La₂CoIr₄As₃ (space group P4̄m2)
functional: r2SCAN meta-GGA
site moments (Co): 2.12 μB

Y6CmO12 (space group R-3)
functional: HSE06 hybrid DFT
computed band gap: 1.83 eV

ordered SnTe₀.₂₅Se₀.₇₅ (space group Pm)
functional: r2SCAN+rVV10
elastic constant (C11): 79.8 GPa
elastic constant (C12): 21.9 GPa
elastic constant (C13): 28.5 GPa
elastic constant (C22): 81.2 GPa
elastic constant (C23): 30.8 GPa
elastic constant (C33): 42.3 GPa

SrMg₅In₇ (space group Imm2)
functional: r2SCAN meta-GGA
volume: 24.9 Å³ per atom

Ag2FeGeS4 (space group I-42m)
functional: r2SCAN meta-GGA
elastic constant (C11): 78.8 GPa
elastic constant (C12): 58.2 GPa
elastic constant (C13): 55.5 GPa
elastic constant (C33): 92.1 GPa
elastic constant (C44): 22.7 GPa
elastic constant (C66): 34.5 GPa

BaLaAgS₃ (space group Cmcm)
functional: r2SCAN+rVV10
formation energy: -1.95 eV per atom

Sc₉Ga₃O₂ (space group P3̄m1)
functional: r2SCAN meta-GGA
bulk modulus: 94 GPa

Ti₃Pd₄Zn₂ (space group C2/m)
functional: r2SCAN meta-GGA
wavelength (dip in reflectance): 400 nm
reflectance (dip in reflectance): 46 %